optB88-vdW predicts that PtCoO2 (R-3m) (-0.75% (0001) biaxial strain) has a mean Fermi velocity of 5.808 10⁵ m/s. GGA-PBE predicts that PtCu3 (Pm-3m) (remark: doubtful) has a mean Fermi velocity of 5.309 10⁵ m/s. r²SCAN predicts that CoPdCuIn (F-43m) (in the CoNiCuIn lattice) has a mean Fermi velocity of 6.052 10⁵ m/s and a largest spin moment on one atom of 1.672 μB. GGA-PBE gives bcc Al (remark: doubtful) a mean Fermi velocity of 16.16 10⁵ m/s. r²SCAN predicts that GaSn3 (Fm-3m) (remark: doubtful) has a mean Fermi velocity of 10.09 10⁵ m/s. PW91 gives PtCoOSe (R3m) (+2.25% [1-100] uniaxial strain) a mean Fermi velocity of 2.843 10⁵ m/s, an energy relative to the unstrained cell of 2.345 meV/atom and a uniaxial stress, positive in tension of 2.243 GPa. r²SCAN gives Cu (Fm-3m) (remark: doubtful) a mean Fermi velocity of 11.51 10⁵ m/s. rSCAN gives ThAu2 (P6/mmm) (under an applied pressure of 3 GPa) (remark: doubtful) a mean Fermi velocity of 4.798 10⁵ m/s. GGA-PBE predicts that CaIn (Pm-3m) has a mean Fermi velocity of 8.835 10⁵ m/s, a shear modulus (Hill average) of 20.48 GPa, a Young's modulus (Hill average) of 50.92 GPa, an elastic constant C11 of 46.25 GPa, an elastic constant C12 of 26.40 GPa and an elastic constant C44 of 33.13 GPa. GGA-PBEsol gives Li2CdPb (F-43m) (remark: doubtful) a mean Fermi velocity of 7.572 10⁵ m/s. WC predicts that SrSi2 (P6/mmm) has a mean Fermi velocity of 6.218 10⁵ m/s. GGA-PBEsol gives WCoPtNi (Pmmm) (in the FeCoPtNi lattice) (remark: doubtful) a mean Fermi velocity of 2.421 10⁵ m/s. GGA-PBE predicts that CuAl2 (I4/mmm) (remark: doubtful) has a mean Fermi velocity of 10.42 10⁵ m/s. r²SCAN gives Mo2IrCo (P3m1) a mean Fermi velocity of 3.989 10⁵ m/s, a spin polarisation near the Fermi level of -14.89 % and a largest spin moment on one atom of 1.631 μB. GGA-PBEsol gives ZrN (P6_3/mmc) (remark: doubtful) a mean Fermi velocity of 5.869 10⁵ m/s. GGA-PBE gives Heusler FeCo2In (under an applied pressure of 9 GPa) a mean Fermi velocity of 5.811 10⁵ m/s and a largest spin moment on one atom of 2.781 μB.